Computed values

Task: estimate the DFT (r2SCAN) result for Zn7S6Se (R3m).
Answer: volume 20.0 Å³ per atom

Q: What does MACE-MPA-0 (machine-learned potential) give for Ba3MgO4 (R-3c)?
A: The formation energy is -2.54 eV per atom.

Q: What does PET-OMAD-S (machine-learned potential) give for ScTiZn (P4/nmm)?
A: The shear modulus (Hill average) is 39.61 GPa, the Young's modulus (Hill average) is 102.2 GPa, the elastic constant C11 is 113.8 GPa, the elastic constant C12 is 55.45 GPa, the elastic constant C13 is 71.77 GPa and the elastic constant C33 is 109.4 GPa.

Task: estimate the r²SCAN+D3(BJ) result for AlBr2I (P-1) (at p = 6 GPa).
Answer: lowest optical phonon at the zone centre (negative if imaginary) 63.80 cm⁻¹